formula & space group & case & theory & remark & ⁵⁹Co nuclear quadrupole coupling constant [MHz] \\
\hline
monoclinic hafnium dioxide & P21/c & substitutional Co impurity at the Hf site (CoHf), charge +1, spin 1, about C1 symmetry, nucleus: Co with 6 O at 1.83 to 2.06 Å, part of the defect and with the most spin & DD-PBE0 on HSE06 geometries & not checked against measurements; a lower, rearranged state exists; the ground state is unsure & 107 \\
4H-carborundum & - & substitutional Co impurity at the Si site (CoSi), 4H polytype, charge 0, spin 1/2, on the hexagonal site of Si, about Cs symmetry, nucleus: Co with 4 C at 1.92 to 1.96 Å, part of the defect and with the most spin & r2SCAN on HSE06 geometries & not checked against measurements; may be spin-contaminated & -103 \\